Simulation summary

At the LDA level, an Al-on-In substitution (Al_In) (site 4 of 4) in ordered Sc0.2In0.8N (space group Cm) (site fraction 1/12) (remark: doubtful: it includes the strain energy of another functional's geometry) shows a substitution energy of -2.82 eV.

According to rVV10, PdRbCsS2 (100) (space group Imm2) (11.0 Å thick film) has an electron affinity χ of 2.26 eV.

At the MS1 level, a neutral Y interstitial (Y_i) in ScYCSe (space group P63mc) (supercell of 32 atoms) shows a D(E) averaged from about 0.4 eV below to about 0.4 eV above EF of 0.256 states/eV per atom.

According to SCAN+rVV10, a (110) slab of Pb3S2I2 (≈12-Å-thick layer with the outermost Pb substituted by Sn, indices in the ordered crystal's lattice basis) has a computed E_gap of 2.04 eV.

According to BEEF-vdW, ordered Hf3Nb3Sn1.5Si0.5 (space group R-3) (remark: doubtful: it includes the strain energy of another functional's geometry) has an energy relative to the composition-weighted average of Hf3Nb3Si2 and Hf3Nb3Sn2 in their R-3 forms of -5.724 meV/atom.

According to PET-OMAD-S (machine-learned potential), Ag5NaAs2S8 (space group Pm) has a bulk elastic modulus of 47 GPa.

At the PBEsol level, a neutral In monovacancy (V_In) (7-fold site) in In7Ni3 (space group Im-3m) (supercell of 40 atoms) shows a D(E) averaged from about 0.4 eV below to about 0.4 eV above EF of 0.371 states/eV per atom.

According to PBEsol, Co substituting for Pt in MgPtIn4 (space group I4/mcm) (1 in 4) (remark: doubtful) has a substitution energy of 1.79 eV.

According to PBEsol, Mo3Hf2Si4 (010) (space group P21/c) (13.4 Å thick film) has a D(E) averaged from about 0.2 eV below to about 0.2 eV above EF of 0.562 states/eV per atom.

At the r2SCAN level, the (001) surface of EuNiSi2 (space group Cmcm) (4.0 Å film) (remark: not the ground state) shows a surface energy per unit area of 1.34 J m-2.

At the HSE06 level, TlRb2Br3 (001) (space group Immm) (14.3 Å thick film) shows an electron affinity χ of 1.07 eV.

According to OFR2, a Br-on-Se substitution (Br_Se) (6-fold site) in Y3MgBa3Se8 (space group R-3m) (site fraction 1/16) (remark: doubtful: it includes the strain energy of another functional's geometry) has a substitution energy of 1.12 eV.

At the r²SCAN+D3(BJ) level, the (110) surface of Zr2NbIn (space group P4/mmm) (7.5 Å film) shows a D(E) averaged from about 0.2 eV below to about 0.2 eV above EF of 1.105 states/eV per atom.

According to MACE-MPA-0 (machine-learned potential), Ti3Hf4N7 (space group R3m) has a single-crystal elastic constant C44 of 155.7 GPa and a Poisson's ratio (Voigt–Reuss–Hill average) of 0.274.

According to HSE06, a neutral As monovacancy (V_As) in AuInAs2 (space group C2/m) (supercell of 36 atoms) has a D(E) averaged from about 0.4 eV below to about 0.4 eV above EF of 0.246 states/eV per atom.

According to HISS, SnGe2 (001) (space group I41/amd) (18.0 Å thick hydrogen-passivated film) has a computed smallest direct gap of 0.763 eV.

At the HSE06 level, GaFe (space group R-3m) shows a formation energy from the elements of -0.10 eV atom⁻¹.

According to r2SCAN, GaInPdBa (11-20) (space group R3m) (8.9 Å thick film) (remark: doubtful) has a D(E) averaged from about 0.2 eV below to about 0.2 eV above EF of 0.540 states/eV per atom.

At the LAK level, CsCl-type AlPd shows a D(E) averaged from about 0.4 eV below to about 0.4 eV above EF of 0.312 states/eV per atom.

According to OFR2, NbTa2O6 (space group P42/mnm) has a D(E) averaged from about 0.4 eV below to about 0.4 eV above EF of 0.298 states/eV per atom.

According to HSE06, In3Ti4Hf2 (100) (space group C2/m) (13.8 Å thick film) (remark: doubtful: it includes the strain energy of another functional's geometry) has a surface energy per unit area of 1.74 J m-2.

According to HSE06, a neutral Te monovacancy (V_Te) in PtGeTe (space group Pca21) (24-site supercell, all Δμ = 0 relative to the elemental phases) (remark: doubtful: it includes the strain energy of another functional's geometry) has a formation energy of 2.31 eV.

At the r2SCAN level, a neutral Hf monovacancy (V_Hf) in Ni5HfSc4 (space group P4/mmm) (supercell of 40 atoms) shows a D(E) averaged from about 0.4 eV below to about 0.4 eV above EF of 0.688 states/eV per atom.

According to LDA, IrYGe (010) (space group Pnma) (8.5 Å thick film) (remark: doubtful: it includes the strain energy of another functional's geometry) has a surface energy per unit area of 1.74 J m-2.